Computed values

a-Y0.5Zr0.5O1.27N0.32 on a 4H-SiC substrate; r2SCAN with hybrid band edges (remark: a learned potential made the glass); valence-band offset ΔE_v (barrier for holes) 1.42 eV